Simulation summary

[r2SCAN-D4//ωB97X-D3(BJ)] the gas-phase dissociative ionization e⁻ + LaF2 → LaF + F⁺ + 2 e⁻ (remark: not checked against measurements): thermochemical onset at 0 K = 24.14 eV
[CCSD(T)//ωB97X-D3(BJ)] gas-phase dissociative ionization e⁻ + GaMeI2 → GaMeI + I⁺ + 2 e⁻ (remark: not checked against measurements): thermochemical onset at 0 K = 13.33 eV
[ωB97M-V//ωB97X-D3(BJ)] gas-phase ion-pair formation e⁻ + Nb(NtBu)(OH) → Nb(OH)⁻ + NtBu⁺ (rearranged) + e⁻ (remark: not checked against measurements; a ground state's spin is unsure): thermochemical onset at 0 K = 10.48 eV
[ωB97M-V//ωB97X-D3(BJ)] the gas-phase dissociative ionization e⁻ + Hf(NMe2)3(OEt) → Hf(NMe2)3⁺ + OEt + 2 e⁻ (remark: not checked against measurements; a structure keeps a stray imaginary mode): thermochemical onset at 0 K = 10.52 eV
[ωB97M-V//ωB97X-D3(BJ)] the gas-phase dissociative ionization e⁻ + AsFCl → AsF⁺ + Cl + 2 e⁻ (remark: not checked against measurements): thermochemical onset at 0 K = 12.56 eV
[B2GP-PLYP-D3(BJ)//ωB97X-D3(BJ)] gas-phase electron–BOF collision process yielding the BF⁺ fragment ion, a neutral O atom and 2 free electrons (remark: not checked against measurements): thermochemical onset at 0 K = 18.34 eV
[r2SCAN-D4//ωB97X-D3(BJ)] electron-impact dissociative attachment of PtS2 gas forming PtS and S⁻ (remark: not checked against measurements): thermochemical onset at 0 K = 1.69 eV
[r2SCAN-D4//ωB97X-D3(BJ)] gas-phase electron–AlH3 collision process yielding the AlH2⁺ fragment ion, a neutral H atom and 2 free electrons (remark: not checked against measurements): thermochemical onset at 0 K = 10.69 eV
[ωB97M-V//ωB97X-D3(BJ)] gas-phase electron-impact dissociative ionization SiH2FCl + e⁻ → Cl⁺ + SiH2F + 2e⁻ (remark: not checked against measurements): thermochemical onset at 0 K = 17.94 eV
[PBE0-D3(BJ)//ωB97X-D3(BJ)] gas-phase electron-impact dissociative ionization NbOCl3 + e⁻ → O⁺ + NbCl3 + 2e⁻ (remark: not checked against measurements): thermochemical onset at 0 K = 21.12 eV
[r2SCAN-D4//ωB97X-D3(BJ)] the gas-phase dissociative electron attachment e⁻ + AsH(iPr) → As(iPr) + H⁻ (remark: not checked against measurements): thermochemical onset at 0 K = 2.23 eV
[ωB97M-V//ωB97X-D3(BJ)] gas-phase dissociative electron attachment e⁻ + HfCl3(Me-amd) → HfCl2(Me-amd) + Cl⁻, Me-amd: N,N'-dimethylacetamidinato (remark: not checked against measurements): thermochemical onset at 0 K = 1.66 eV